ordered Ga0.75Al0.25P0.5As0.5 (Pmm2), at 1 GPa / r2SCAN+D3(BJ) (remark: without LO-TO splitting) / top zone-centre optical mode 440 cm⁻¹
TaAu3 (I4/mmm) / r²SCAN / ρ_0λ within the basal plane 16.26 10⁻¹⁶ Ω m² / ρλ product along [001] 15.73 10⁻¹⁶ Ω m²
Ta3Ir5 (Amm2), at 6 GPa / r2SCAN+SOC / electronic density of states near the Fermi level (within about 0.2 eV) 0.494 states/eV per atom
Sc2Hf2O7 (C2/m) / HSE / crystal density 5.801 g/cm3 / mean NN distance 1.975 Å / unit-cell parameter a 6.634 Å / b-axis lattice constant 8.993 Å / unit-cell edge length c 5.457 Å / β (conventional cell) 100.6 degrees
Si2CGe (Fmm2), -2.4% uniaxial strain along [001] / HSE / lowest q = 0 optical phonon frequency ν_opt (minus sign if imaginary) 159.4 cm⁻¹
Al4AsS3 (I4/mmm), +3.6% uniaxial strain along [001], other dimensions held / CHGNet 0.3.0 (machine-learned potential) (remark: without LO-TO splitting) / top zone-centre optical mode 236 cm⁻¹
ordered Hf0.5Zr0.5STe (P-3m1) / rVV10 / ΔH_f -1.21 eV/atom
W2Mo4RuAg (Pmmm) / HSE (remark: doubtful: it includes the strain energy of another functional's geometry) / ΔH_f 0.36 eV/atom
CaLaInSn (F-43m) / LDA / electronic density of states near the Fermi level (within about 0.2 eV) 0.655 states/eV per atom / average Fermi velocity 5.914 10⁵ m/s
SrLiN (I4mm) / HSE / calculated E_g^dir 2.020 eV
CrNb2CN2 (Immm), -1.5% biaxial strain in the (010) plane / GGA-PBEsol / electronic density of states near the Fermi level (within about 0.4 eV) 0.474 states/eV per atom / highest phonon frequency at q = 0 for the cell used in the calculation 760.6 cm⁻¹ / largest on-site spin moment 1.864 Bohr magnetons / average in-plane normal stress (+ tensile, − compressive) -10.75 GPa
AuB4 (R-3m) / GGA-PBEsol (remark: without LO-TO splitting) / top zone-centre optical mode 914 cm⁻¹
YAgO2 (P63/mmc), at 16 GPa / GGA-PBEsol / average volume per atom 14.4 Å^3/atom
LaAu2Cd2 (I4/mmm) / PET-OMat-S (machine-learned potential) (remark: without LO-TO splitting) / top zone-centre optical mode 134 cm⁻¹
LiRh2Mg (Fm-3m) / r²SCAN / crystal density 7.216 g/cm3 / mean NN distance 2.607 Å / unit-cell parameter a 6.020 Å / average distance from the Mg site to its 8 nearest neighbors 2.607 Å
CaAg2SnSe4 (I-4) / GW (G0W0 from r2SCAN) / calculated VBM–CBM gap 1.59 eV
W2Si3C5 (R3m) / OFR2 / ΔH_f 0.08 eV/atom
ordered Nb0.5Ta0.5WSi (Fmm2) / MS-B86bl / electronic density of states near the Fermi level (within about 0.2 eV) 0.743 states/eV per atom
Bi3O4I (P4/mmm) / LDA / harmonic mean of the directional hole effective masses 2.748 m₀ / G_VRH 39.08 GPa / modulus of elasticity (Hill average) 99.68 GPa / c11 155.9 GPa / c12 85.15 GPa
BiSbSTe2 (Cm), +2% uniaxial strain along [010] / LDA / calculated E_g^dir 0.298 eV
InGaAlVAs4 (Pm) / B1WC / net spin moment 0.25 μ_B/atom
K2CdBr2Cl2 (C2/m), -0.75% biaxial strain in the (001) plane / HSE / unit-cell parameter a 14.58 Å / b-axis lattice constant 4.153 Å / unit-cell edge length c 8.323 Å / crystal density 3.210 g/cm3 / mean NN distance 2.838 Å / d_min(Br–first shell) 2.869 Å
Li5InO4 (C2/m) / WC / ΔH_f -1.78 eV/atom
ScSb2S4Br (C2/m) / GGA-PBEsol (remark: doubtful: it relaxed to a cell whose proportions differ from the given one's by over 8%) / average volume per atom 23.0 Å^3/atom
Li3HF2 (P-3m1) / GGA-PBEsol / ΔH_f -2.12 eV/atom
NbRhNi2 (P4/mmm) / SevenNet-l3i5 (machine-learned potential) / lowest q = 0 optical phonon frequency ν_opt (minus sign if imaginary) 103.2 cm⁻¹
chalcopyrite CuAlSe2 / PBE0 / calculated E_g^dir 2.954 eV [measured: band gap = 2.7 eV]
CsCuSe (Cmcm), +1.2% uniaxial strain along [100] / r²SCAN / distance from selenium to the furthest atom in its first coordination sphere 2.268 Å / ⟨ε_⊥⟩ -0.294 %
ordered HgSe0.5Te0.5 (Pmm2) / r²SCAN (remark: without LO-TO splitting) / top zone-centre optical mode 155 cm⁻¹
ordered GaSe0.75S1.25 (P1), +1.2% biaxial strain in the (001) plane / LDA / strain energy E_s 1.229 meV atom⁻¹ / average in-plane normal stress (+ tensile, − compressive) 0.743 GPa
ordered Cs0.5K0.5InPb (P4mm), +2.25% shear strain between [100] and [001] / HSE (remark: doubtful) / electronic density of states near the Fermi level (within about 0.2 eV) 0.105 states/eV per atom
PbZnSSe (P63mc), at 1 GPa / r2SCAN+rVV10 / lowest q = 0 optical phonon frequency ν_opt (minus sign if imaginary) 20.75 cm⁻¹